| Crystal | Symmetry | Theory | Energy relative to the zinc blende structure [meV/atom] |
|---|---|---|---|
| SiGe | P-3m1 | GFN1-xTB (tight binding) | -4.67 |